Si2H6Te (space group P-1)
functional: r2SCAN+D4
formation energy from the elements: -0.01 eV atom⁻¹

Cu6Lu4S9 (space group C2/m)
functional: DFT-PBE
formation energy from the elements: -1.14 eV atom⁻¹